Calculated properties

[LAK on r²SCAN geometries] a-InGaZnO4 (low density, 5.24 g/cc), O atom (bonded to 1 In, 1 Ga and 1 Zn; 3.22 Å from the defect) at an O vacancy (charge +2; the missing O was bonded to 2 Ga and 1 Zn; nearest metals Ga at 2.3 Å, Ga at 2.8 Å, Zn at 3.4 Å and In at 4.0 Å) (remark: such values missed their lab check; a learned potential made the glass): oxygen-17 quadrupolar coupling C_Q = 4.09 MHz